DFT results

V6O7F5 [P1, no. 1] was studied in r²SCAN+U, where its bulk modulus B equals 178 GPa.
Within r2SCAN meta-GGA, NiGa2 [Fm-3m, no. 225] is found to have a bulk modulus B of 123 GPa.
YAl2Sn [P4/mmm, no. 123] was studied in r2SCAN meta-GGA, where its bulk modulus B equals 70 GPa.
Within r2SCAN meta-GGA, YAu2Ga2 [P4/nmm, no. 129] is found to have a bulk modulus B of 111 GPa.
Within r2SCAN meta-GGA, SrMg2RhZn [P4/mmm, no. 123] is found to have a bulk modulus B of 53 GPa.
Sr13Mg2 [P-1, no. 2] was studied in r2SCAN meta-GGA, where its bulk modulus B equals 13 GPa.
Within r²SCAN+U, Ca(VO)2(PO4)2·4H2O [P1, no. 1] is found to have a bulk modulus B of 82 GPa.
Within r2SCAN meta-GGA, La5AgAu4 [P4/mmm, no. 123] is found to have a bulk modulus B of 68 GPa.
Pd2SbTe2 [P63/mmc] was studied in r²SCAN+rVV10, where its bulk modulus B equals 70 GPa.
Within r²SCAN+rVV10, C8H40N4O16P4 [P21/c, no. 14] is found to have a bulk modulus B of 22 GPa.
Sr2Ir4Ge3Sb [P-4m2] was studied in r2SCAN meta-GGA, where its bulk modulus B equals 133 GPa.
Within r2SCAN meta-GGA, V5Ge [Cmmm] is found to have a bulk modulus B of 187 GPa.
Within r²SCAN+U, SrV3O7 [Pnma, no. 62] is found to have a bulk modulus B of 42 GPa.
Within r2SCAN meta-GGA, LiCu2F6 [P42/mnm, no. 136] is found to have a bulk modulus B of 87 GPa.
Au3Zn8 [C2/m, no. 12] was studied in r2SCAN meta-GGA, where its bulk modulus B equals 119 GPa.
Fe4Co5 [I4/mmm, no. 139] was studied in r2SCAN meta-GGA, where its bulk modulus B equals 196 GPa.
Within r2SCAN meta-GGA, Dy2Cu12Ga5 [R-3m, no. 166] is found to have a bulk modulus B of 124 GPa.
Sr2RuInN [P4/mmm, no. 123] was studied in r2SCAN meta-GGA, where its bulk modulus B equals 69 GPa.
Within r²SCAN+rVV10, CF4 [C2/c] is found to have a bulk modulus B of 10 GPa.
CaCu3Ga2Ta2O12 [Pn-3, no. 201] was studied in r2SCAN meta-GGA, where its bulk modulus B equals 221 GPa.
Within r2SCAN meta-GGA, MgRh4Zn2Ge [P4/mmm, no. 123] is found to have a bulk modulus B of 183 GPa.
Within r2SCAN meta-GGA, CoNi [C2] is found to have a bulk modulus B of 223 GPa.
FeTiO3 [Cc, no. 9] was studied in r²SCAN+U, where its bulk modulus B equals 180 GPa. Measurements on FeTiO3 (ilmenite, R-3) find a bulk modulus of 170 GPa (298 K).
Ba3LaAg4 [Pm] was studied in r2SCAN meta-GGA, where its bulk modulus B equals 28 GPa.
Within r2SCAN meta-GGA, Y4SiAsS2 [P2/m, no. 10] is found to have a bulk modulus B of 82 GPa.
ScHfPd2 [P4/mmm, no. 123] was studied in r2SCAN meta-GGA, where its bulk modulus B equals 141 GPa.
Within r2SCAN meta-GGA, ScZr3 [P63/mmc] is found to have a bulk modulus B of 85 GPa.
Within r2SCAN meta-GGA, Cr4RuRh [F-43m] is found to have a bulk modulus B of 258 GPa.
Mg2Ga2Se4S [P-3m1] was studied in r²SCAN+rVV10, where its bulk modulus B equals 41 GPa.
Within r2SCAN meta-GGA, Sr2PdAl6 [P-3m1, no. 164] is found to have a bulk modulus B of 61 GPa.
Within r²SCAN+rVV10, PtTeSe4 [C2/m, no. 12] is found to have a bulk modulus B of 35 GPa.
Within r2SCAN meta-GGA, Zr12InAl3 [P4/mmm, no. 123] is found to have a bulk modulus B of 102 GPa.